With HSE06+D3(BJ), we obtain for C₂₁H₁₂OS₂ (P2/c, monoclinic) a theoretical minimum vertical band gap of 1.701 eV. With SevenNet-l3i5 (machine-learned potential), we obtain for ordered Ge₅Sn₁.₅Si₀.₅C (Cm, monoclinic) (uniaxial strain ∥ [010]: +3.6%) an atomic volume of 22.6 Å3/atom.